Formula	Symmetry	Method	Result
Y6RuTe5	C2/m	r²SCAN+rVV10	DOS(E_F) (with SOC) 0.39 per eV per atom
La6MgGe2S14	P3	r2SCAN	single-crystal elastic constant C15 1.5 GPa
orthorhombic FrH2O2P	No. 62	r2SCAN	V_zz(Fr) 7.63 ×10²¹ V/m²; η of the EFG at Fr 0.73; V_zz(P) -2.31 ×10²¹ V/m²; η of the EFG at P 0.34; V_zz(O) 7.13 ×10²¹ V/m²; η of the EFG at O 0.19
tetragonal Cl6FLi4Mn	No. 119	r²SCAN+U	ΔE to next VB (same spin) 0.50 eV; splitting between the highest spin-up and highest spin-down valence states 0.54 eV
MgNi2RuC	P4/mmm	r2SCAN	Bader volume averaged over Mg sites 5.3 Å³; Bader volume averaged over Ni sites 13.0 Å³; Bader volume averaged over Ru sites 18.4 Å³; Bader volume averaged over C sites 8.0 Å³
tetragonal AgBaS4Te2	No. 121	r²SCAN+rVV10	number of electrons in occupied 4d states per Ag atom 9.8; band center ε_4d − E_F of occupied Ag states -3.41 eV; number of electrons in occupied 5p states per Ba atom 6.0; band center ε_5p − E_F of occupied Ba states -12.65 eV; number of electrons in occupied 5s states per Te atom 1.9; band center ε_5s − E_F of occupied Te states -11.38 eV
tetragonal AuPdSi2Y	No. 119	r2SCAN	number of electrons in occupied 4d states per Y atom 2.1; band center ε_4d − E_F of occupied Y states -2.78 eV; number of electrons in occupied 4d states per Pd atom 9.3; band center ε_4d − E_F of occupied Pd states -3.72 eV; number of electrons in occupied 5d states per Au atom 9.5; band center ε_5d − E_F of occupied Au states -5.88 eV
triclinic Ca4Fe3Mn5O24Sr4	No. 1	r²SCAN+U	DOS at the Fermi level 0.072 per eV per atom
triclinic Br2O11Te4Zr2	No. 2	r²SCAN+rVV10	valence-band density-of-states effective mass 0.84 m0; effective DOS N_v (T = 300 K) 1.9e+19 cm⁻³; splitting of the top two valence bands 0.31 eV
trigonal Br6LaPuRb	No. 163	r²SCAN+rVV10	calculated minimum direct band gap 0.52 eV; calculated energy gap including spin-orbit interaction 0.30 eV
monoclinic BrF2GeRb	No. 11	r²SCAN+rVV10	hole effective mass along [100] 0.75 m0; hole effective mass along [010] 5.7 m0; effective mass of holes along c* 49 m0
CsAgPb2Cl6	P1	r²SCAN+rVV10	hole mass m_h at 16 degrees from [10−1] 0.62 m0; hole mass m_h at 4 degrees from [101] 0.74 m0; effective mass of holes at 16° to the ac-plane normal 1.3 m0
rhombohedral NSc2Se	No. 166	r2SCAN	Sc 3d PDOS at E_F (states/eV/Sc atom) 0.74; N 2p PDOS at E_F (states/eV/N atom) 0.059; Se 4p PDOS at E_F (states/eV/Se atom) 0.083
Ti6Co5Rh	Immm	r2SCAN	DOS at the Fermi level 0.64 per eV per atom
trigonal AuCa2In2Pd3	No. 156	r2SCAN	average volume per atom 20.9 Å³/atom
monoclinic palladium(II) bromide	No. 15	r²SCAN+rVV10 shifted to the HSE06 gap	refractive index in the long-wavelength limit 2.40; ion-clamped dielectric constant 5.76; index of refraction at 589 nm 2.71; Δn(λ → ∞) 0.618; birefringence (λ = 589 nm) 0.898; absorption threshold for vertical transitions at α = 1 μm⁻¹ 2.40 eV
tetragonal CoGaPt6	No. 123	r2SCAN	worst-axis ρ_0λ 14.8 ×10⁻¹⁶ Ω m²
SnGeSe2	P21/m	r²SCAN+rVV10	Bader volume averaged over Sn sites 23.6 Å³; Bader volume averaged over Ge sites 20.7 Å³; Bader volume averaged over Se sites 28.8 Å³
orthorhombic In2PdPt2Ti3Zn	No. 38	r2SCAN	DOS(E_F) (with SOC) 0.29 per eV per atom
monoclinic CaO7V5	No. 11	r²SCAN+U	first-order pressure coefficient of the electronic gap -2.4 meV/GPa; calculated volumetric deformation potential of the energy gap 0.43 eV; calculated volume deformation potential of the minimum direct band gap 0.42 eV; d ln M/d ln V 0.25; bulk modulus B 181 GPa
tetragonal AsCa4NSe	No. 107	r2SCAN	electron effective mass in the ab plane 0.32 m0; electron m* (∥ c) 1.1 m0
tetragonal Cr3Ir12Mn	No. 123	r2SCAN	single-crystal elastic constant C11 518 GPa; single-crystal elastic constant C12 208 GPa; single-crystal elastic constant C13 206 GPa; single-crystal elastic constant C33 517 GPa; single-crystal elastic constant C44 254 GPa; single-crystal elastic constant C66 259 GPa
trigonal Cl6LiSrTm	No. 163	r²SCAN+rVV10	absolute value of the nuclear quadrupole coupling constant of strontium 3.30 MHz; highest Sr NQR frequency 0.549 MHz; V_zz(Cl) 3.94 ×10²¹ V/m²; η of the EFG at Cl 0.99; absolute value of the nuclear quadrupole coupling constant of chlorine 7.78 MHz; highest Cl NQR frequency 4.48 MHz
tetragonal Ir2Si2Th	No. 129	r2SCAN	mean ε2 over 800–2500 nm (interband only, no Drude term) 22
orthorhombic AuCaZn4	No. 63	r2SCAN	ε′(633 nm) -23; imaginary part of the relative permittivity at 633 nm 14
hexagonal lanthanum disilicide	No. 191	r2SCAN	reflectivity at 450 nm 56 %; reflectivity at 550 nm 60 %; reflectivity at 633 nm 63 %; reflectivity at 650 nm 64 %
rhombohedral Br2Mn2Se	No. 166	r²SCAN+rVV10	magnetization M 0.00 μB/atom
NiBiAs	Pmn21	r2SCAN	DOS(E_F) (with SOC) 0.48 per eV per atom
rhombohedral BFMg2O3	No. 167	r2SCAN	absolute value of the nuclear quadrupole coupling constant of boron 2.64 MHz; highest B NQR frequency 1.32 MHz; V_zz(O) 5.86 ×10²¹ V/m²; η of the EFG at O 0.82; absolute value of the nuclear quadrupole coupling constant of oxygen 3.63 MHz; highest O NQR frequency 0.989 MHz
tetragonal Gd4O7S3Si2	No. 141	r2SCAN	electron effective mass in the ab plane 48 m0
orthorhombic Ir5La2Ni5	No. 47	r2SCAN	single-crystal elastic constant C11 343 GPa; single-crystal elastic constant C12 146 GPa; single-crystal elastic constant C13 125 GPa; single-crystal elastic constant C22 322 GPa; single-crystal elastic constant C23 155 GPa; single-crystal elastic constant C33 300 GPa
SrIr2Sb2	P21/m	r2SCAN	DOS(E_F) (with SOC) 0.48 per eV per atom